DFT results

At the r2SCAN+rVV10 level, the band of the bend of OH bonded to Si (one mode per cell) at the reacting site after the step O-H* + MoO2Cl2 → O-MoO2Cl* + HCl on dimerized Si(100)-(2×1) slab with one Si–OH and one Si–H bond per dimer (all Si–OH on the same side of the row) (lateral cell size 1.2 nm²) (remark: the product may have lower forms) shows a harmonic frequency with H replaced by D of 661 cm^-1.